| crystal | system | method | remark | result |
|---|---|---|---|---|
| amorphous mixed oxide of indium, gallium and zinc in the atomic proportions 3:1:1 | O atom (bonded to 2 In and 2 Ga; to 2 In and 1 Ga without the defect; 3.38 Å from the defect) at interstitial H (charge -1; as a hydroxyl; nearest metals Ga at 2.5 Å, In at 2.7 Å, Ga at 2.7 Å, In at 2.9 Å and Ga at 3.1 Å) | LAK on r2SCAN geometries | such values missed their lab check; a learned potential made the glass; it may ionize in a larger cell; metals trap two of the electrons, and in HSE06 such forms are almost never as stable as charge +1; includes a lasting rearrangement of the glass; the sign means little, as η is near 1 | quadrupole coupling C_Q of ¹⁷O 3.00 MHz |
| amorphous mixed oxide of indium, gallium and zinc in the atomic proportions 2:1:2 | Zn atom (with a share of the trapped electrons; neighbours O at 1.95, 2.01 and 2.07 Å; nearest metal Ga at 2.41 Å; 1.89 Å from the defect) at an O vacancy holding one H (charge -1; as H on metal; the missing O was bonded to 1 In, 1 Ga and 1 Zn; nearest metals Ga at 1.8 Å, Zn at 1.9 Å, Zn at 2.5 Å, In at 2.7 Å and Ga at 3.6 Å) | r2SCAN | such values missed their lab check; a learned potential made the glass; it may ionize in a larger cell; metals trap two of the electrons, and in HSE06 such forms are almost never as stable as charge +1 | quadrupole coupling C_Q of ⁶⁷Zn -19.0 MHz; field-gradient asymmetry η 0.52 |
| bare InP(110) | Cl atom (bonded to In of the surface) of reacted SiH2Cl2 (split into ClH2Si (on P) and Cl (on In)), coverage 0.68 per nm² | r2SCAN on r2SCAN+rVV10 geometries | other products may be lower | Bader charge of Cl (ground state) -0.63 e; Bader charge of Cl (with the core hole, counting its charge) 0.06 e; adsorbate's gain of Bader electrons with the core hole (which overstates the charge transfer) 0.27 |
| wurtzite AlN with Mg on 8.33% of the cation sites and Zr on 8.33% of the cation sites | (0001) film at +1% biaxial strain, one quasi-random Al40Mg4Zr4N48 cell, lowest unconstrained path found for polarization reversal in 48 formula units | PBEsol | not checked against measurements | switching barrier 73.0 meV per formula unit |